Computed values

Q: What does HISS give for CuRh₃Ti₂ [P3̄m1, no. 164]?
A: The density of states within about 0.4 eV of the Fermi level is 0.191 states/eV per atom.

Q: What does HSE06 hybrid DFT give for the Va_{Ge}× defect (next to 4 Ge, 1 Nb, 1 Si and 4 W) in WNbGe₂Si₂ [P4mm, no. 99] (supercell size: 24 atoms)?
A: The density of states within about 0.4 eV of the Fermi level is 0.313 states/eV per atom.

Task: estimate the r2SCAN meta-GGA result for LuYSi₂ [Pm, no. 6].
Answer: density of states within about 0.4 eV of the Fermi level 0.460 states/eV per atom, shear modulus (Hill average) 72.00 GPa, Young's modulus (Hill average) 173.2 GPa, energy of mixing from YSi and LuSi in the Cmcm structure 10.22 meV/atom, Poisson's ratio (Hill average) 0.203 and longitudinal speed of sound in a polycrystal 5.499 km/s

Task: estimate the WC result for Sr₂Pd₄GeBi₃ [P4̄m2, no. 115].
Answer: density of states within about 0.4 eV of the Fermi level 0.505 states/eV per atom

Q: What does HISS give for Zn₂Pt₄Sc₇Zr [R3̄m, no. 166] (pair in the far arrangement)?
A: The density of states within about 0.4 eV of the Fermi level is 0.475 states/eV per atom.

Q: What does r2SCAN meta-GGA give for Mn2Fe3Pt3Ni8 [Pm]?
A: The density of states within about 0.4 eV of the Fermi level is 0.613 states/eV per atom, the spin polarisation near the Fermi level is -47.18 % and the largest spin moment on one atom is 3.848 μB.

Task: estimate the DFT (PBEsol) result for Ga₂Ni₄VZr [P4/mmm, no. 123].
Answer: density of states within about 0.4 eV of the Fermi level 0.765 states/eV per atom and energy of mixing from VNi2Ga and ZrNi2Ga in the Fm-3m structure -0.567 meV/atom

Q: What does r2SCAN+SOC give for Au2Cu3Zn3 [Pmmm]?
A: The density of states within about 0.4 eV of the Fermi level is 0.272 states/eV per atom.

Q: What does DFT (PBEsol) give for Cu4Al3 [R-3]?
A: The density of states within about 0.4 eV of the Fermi level is 0.197 states/eV per atom.

Task: estimate the DFT (PBEsol) result for the Br_{Te} defect (site 2 of 2) in In₄SbTe₃ [I4/mmm, no. 139] (1/12 substitution).
Answer: density of states within about 0.4 eV of the Fermi level 0.358 states/eV per atom

Task: estimate the DFT (PBEsol) result for the Sr_{Ag}× defect (site 3 of 3) in Ag₆SrAs₂ [P4/mmm, no. 123] (supercell size: 36 atoms).
Answer: density of states within about 0.4 eV of the Fermi level 0.328 states/eV per atom

Q: What does DFT (PBEsol) give for Mg4Ag4Zn7Ga [C2] (far pair)?
A: The density of states within about 0.4 eV of the Fermi level is 0.290 states/eV per atom.